First-principles data

- HfSe<sub>2</sub> (hafnium(IV) selenide) (R-3m, No. 166), atomically thin sheet, 2 ML: HSE06+D3 E<sub>vac</sub> − E<sub>CBM</sub> 4.9 eV
- Cd4 Cu1 In2 Na1 S8 (Amm2, No. 38): mBEEF median energy of optical transitions 6.112 eV